First-principles data

| crystal | symmetry | method | result |
|---|---|---|---|
| orthorhombic Th$_4$Ge$_3$Bi | Pmmm | r²SCAN+rVV10 | density 9.53 g/cm³; energy above competing phases 27 meV/atom; cohesive energy 5.89 eV/atom; states at Fermi level 0.40 per eV per atom |
| triclinic GdSb$_{17}$As$_6$S$_{36}$ | P1 | r²SCAN+rVV10 | volume 24.3 Å³ per atom |
| GaAl2Se3 | C2/c | r²SCAN+D4 | volume 25.0 Å³ per atom |
| Ni4Zn3Si2 | P4/mmm | DFT-r2SCAN | shear modulus 66 GPa; Young's modulus 174 GPa |